rearranged form of bare monoclinic HfO2(001), then modified (O replaced by S: 8.5 per nm²), recoil ejection of HfS from the surface, kick along the outward normal to the group HfS as a whole with ligands that it shared with its neighbours, which has 2 Hf-O, 3 Hf-S and 1 S-Hf bonds to the surface and whose Hf lies 1.38 Å below the highest atom, 1.06 nm² cell at 0 K by r2SCAN+rVV10 on r2SCAN geometries (remark: not checked against measurements) => frozen-atom removal energy (to take neutral HfS far away with every atom frozen) 15.21 eV